Calculated properties

Q: What does GGA-PBEsol give for BaTi2AlO6 (barium titanium aluminum oxide) [#8] (-2% [001] uniaxial strain)?
A: The atomic volume is 10.9 Å³/atom.

Q: What does rVV10 give for CH4N2O [P21212] (at 2 GPa) (remark: doubtful)?
A: The a-axis lattice constant is 3.497 angstrom, the unit-cell parameter b is 7.222 angstrom and the volumetric strain is -9.011 %.

Q: What does SevenNet-l3i5 (machine-learned potential) give for PtPdGeSi [#6]?
A: The bulk modulus K is 141 GPa.

Q: What does GGA-PBEsol give for KSc2NbO6 (potassium scandium niobium oxide) [#146]?
A: The lowest photon energy hν with α ≥ 10 μm⁻¹ is 3.797 eV, the R at 589 nm is 15.99 %, the index of refraction at 589 nm is 2.333, the absorption index k at 589 nm is 0.000, the index of refraction at 193 nm is 2.016 and the absorption index k at 193 nm is 1.254.

Task: estimate the r²SCAN result for ordered In0.25Ga0.75Ni [#166] (under uniaxial strain of +4.5% in the [11-20] direction, other dimensions fixed).
Answer: D(E) averaged from about 0.2 eV below to about 0.2 eV above EF 0.443 states/eV per atom, ΔE vs. the undeformed cell 17.80 meV per atom and axial stress under uniaxial loading (tensile positive) 9.441 GPa

Task: estimate the HSE result for Zr2CoAs2 (zirconium cobalt arsenide) [#194].
Answer: magnetic moment per atom 0.19 Bohr magnetons per atom

Q: What does AM05 give for Cs2NaMnH6 (cesium sodium manganese hydride) [#164] (+1.5% (0001) biaxial strain)?
A: The computed band gap is 0.00 eV.

Task: estimate the HSE result for K2Li2HfS4 (potassium lithium hafnium sulfide) [#12].
Answer: computed Eg^dir 2.464 eV, GH 24.42 GPa, VRH Young's modulus 60.71 GPa, Hill-averaged Poisson ratio 0.243, longitudinal wave speed cL in a polycrystal 4.579 km s⁻¹ and aggregate shear-wave velocity VS 2.667 km s⁻¹